Computed values

compound; symmetry; system; method; remark; result
TaMoCN; P-3m1, trigonal; boron on the carbon site, 1 in 8; r²SCAN-L; -; density of states within about 0.4 eV of the Fermi energy 0.321 states/eV per atom
YZnIn6; P4/mmm, tetragonal; neutral zinc-on-yttrium antisite, 32-atom cell; HSEsol; -; density of states within about 0.4 eV of the Fermi energy 0.411 states/eV per atom
Rh; Fm-3m, cubic; gadolinium at a substitutional site, 1 in 27; r2SCAN meta-GGA; -; "density of states within about 0.4 eV of the Fermi energy 1.351 states/eV per atom; degree of spin polarisation around EF 0.17 %; total magnetization of the cell 6.582 Bohr magnetons; maximum spin magnetic moment on a single atom 6.999 Bohr magnetons"
NbRhCo2; P4/mmm, tetragonal; neutral niobium-on-rhodium antisite, 32-atom cell; r²SCAN+SOC; -; density of states within about 0.4 eV of the Fermi energy 0.801 states/eV per atom
Pd4Bi4TeSe3; R3, rhombohedral; -; SCAN; -; density of states within about 0.4 eV of the Fermi energy 0.407 states/eV per atom
LaY2Ni9; C2/m; Co substituting for Ni (site 3 of 3), 1 in 27; r2SCAN meta-GGA; doubtful: the cells may be in different spin or electronic states, so their differences needn't come from the stated change; "density of states within about 0.4 eV of the Fermi energy 0.804 states/eV per atom; total magnetization of the cell 6.036 Bohr magnetons"
TaWMo3N5; P3m1; Nb substituting for W, 1 in 4; HSE06 hybrid DFT; -; density of states within about 0.4 eV of the Fermi energy 0.384 states/eV per atom
Ti3TaNb2Ru6; P-3m1; neutral Ti-on-Nb antisite, 36-atom cell; r²SCAN+SOC; -; density of states within about 0.4 eV of the Fermi energy 0.975 states/eV per atom